{"compound": "Fe2BiBa3O9", "space_group": "P-3m1", "method": "r2SCAN+U", "g(EF) [per eV per atom]": 0.072}
{"compound": "AlRuMo2", "space_group": "Immm", "method": "r2SCAN meta-GGA", "g(EF) [per eV per atom]": 0.44}
{"compound": "Sn2AuY2", "space_group": "C2/m", "method": "r2SCAN meta-GGA", "g(EF) [per eV per atom]": 0.63}
{"compound": "Cm3Os2O10", "space_group": "P-1", "method": "r2SCAN meta-GGA", "g(EF) [per eV per atom]": 0.065}
{"compound": "RhMgB", "space_group": "P6222", "method": "r2SCAN meta-GGA", "g(EF) [per eV per atom]": 0.21}
{"compound": "ZnTi4C2Sb", "space_group": "P-6m2", "method": "r2SCAN meta-GGA", "g(EF) [per eV per atom]": 0.47}
{"compound": "Ni2Cu5Ga", "space_group": "Pbam", "method": "r2SCAN meta-GGA", "g(EF) [per eV per atom]": 0.27}
{"compound": "Rh7Sr2P6", "space_group": "P-421m", "method": "r2SCAN meta-GGA", "g(EF) [per eV per atom]": 0.47}
{"compound": "SnAu3Sr3", "space_group": "C2/m", "method": "r2SCAN meta-GGA", "g(EF) [per eV per atom]": 0.49}
{"compound": "Re2Zr4N", "space_group": "Fd-3m", "method": "r2SCAN meta-GGA", "g(EF) [per eV per atom]": 0.62}
{"compound": "TiAm2O4", "space_group": "I4/mmm", "method": "r2SCAN+U", "g(EF) [per eV per atom]": 0.23}
{"compound": "Au3La2Ge5", "space_group": "Ibam", "method": "r2SCAN meta-GGA", "g(EF) [per eV per atom]": 0.29}
{"compound": "Mo10Ta", "space_group": "C2/m", "method": "r2SCAN meta-GGA", "g(EF) [per eV per atom]": 0.47}
{"compound": "Heusler GaTaRu2", "method": "r2SCAN meta-GGA", "g(EF) [per eV per atom]": 0.016}
{"compound": "Pt4VCa2Ge3", "space_group": "P-4m2", "method": "r2SCAN meta-GGA", "g(EF) [per eV per atom]": 0.48}
{"compound": "GaAu5Pd4", "space_group": "C2/m", "method": "r2SCAN meta-GGA", "g(EF) [per eV per atom]": 0.28}
{"compound": "Ta2WTe6", "space_group": "C2/m", "method": "r2SCAN+rVV10", "g(EF) [per eV per atom]": 0.27}
{"compound": "IrTi2Te6", "space_group": "C2/m", "method": "r2SCAN+rVV10", "g(EF) [per eV per atom]": 0.26}
{"compound": "Ag3ZnCr8Se16", "space_group": "R3m", "method": "r2SCAN meta-GGA", "g(EF) [per eV per atom]": 0.35}
{"compound": "MnNi4Sb", "space_group": "C2/m", "method": "r2SCAN meta-GGA", "g(EF) [per eV per atom]": 0.50}
{"compound": "BiSb", "space_group": "R-3m", "method": "r2SCAN+rVV10", "g(EF) [per eV per atom]": 0.073}
{"compound": "V2CrSr3O9", "space_group": "P-3m1", "method": "r2SCAN+U", "g(EF) [per eV per atom]": 0.19}
{"compound": "dititanium trisulfide", "space_group": "P21/m", "method": "r2SCAN meta-GGA", "g(EF) [per eV per atom]": 0.28}
{"compound": "Ni20Nb3B6", "space_group": "Fm-3m", "method": "r2SCAN meta-GGA", "g(EF) [per eV per atom]": 0.67}